[r2SCAN+rVV10] (2×1)-reconstructed diamond(100), dimer atoms each terminated by one H, etch step (*C)2(*CH)CH + HF(g) → (*C)(*CH)CHF + *CH (HF breaking the C-C back bond), 1.01 nm² slab model: C-F distance at the transition state (a bond that the reaction forms) = 1.97 Å, C-H distance at the transition state (a bond that the reaction forms) = 1.11 Å, scissile F–H bond length in the transition structure = 1.76 Å, TS bond distance of the C–C bond cleaved in the reaction = 2.35 Å, lower bound on the imaginary frequency of the transition state = 389 1/cm